Relaxed structures from a DFT study of the gas-phase insertion ScBr3 + SiF2 → Sc(SiBrF2)Br2

They can include metastable forms and fragments. Learned potentials proposed many of the starting structures.

A free molecule (3 Br, 2 F, 1 Sc and 1 Si atoms, singlet), relaxed in ωB97X-D3(BJ):
7
pbc="F F F"
Sc -0.528 -1.014 -0.708
Br -2.877 -0.769 -1.2
Br 0.523 -3.152 -0.322
F 1.76 0.897 1.666
Si 0.35 0.851 0.934
F -0.244 2.31 1.134
Br 1.015 0.877 -1.505

The reactants' complex (3 Br, 2 F, 1 Sc and 1 Si atoms, singlet), relaxed in ωB97X-D3(BJ):
7
pbc="F F F"
Sc -0.424 -0.938 -0.315
Br -0.874 -3.04 0.777
Br -1.613 1.039 0.739
Br -0.375 -0.934 -2.723
F 1.13 2.333 -0.198
Si 0.934 1.587 1.21
F 1.223 -0.047 0.51

An intermediate (3 Br, 2 F, 1 Sc and 1 Si atoms, singlet), relaxed in ωB97X-D3(BJ):
7
pbc="F F F"
Sc -0.073 -0.423 -0.641
Br -2.184 -0.711 -1.775
Br 1.581 -1.789 -1.733
Br 0.898 1.953 -0.319
F -1.239 0.543 1.183
Si 0.208 0.973 1.932
F 0.809 -0.548 1.353

A free molecule (3 Br, 2 F, 1 Sc and 1 Si atoms, singlet), relaxed in ωB97X-D3(BJ):
7
pbc="F F F"
Sc -0.047 -0.468 -0.593
Br -1.975 -1.892 -0.87
Br 1.388 -0.948 -2.479
F -1.081 1.189 0.294
Si -0.115 1.219 1.764
F 0.034 -0.521 1.547
Br 1.796 1.421 0.336
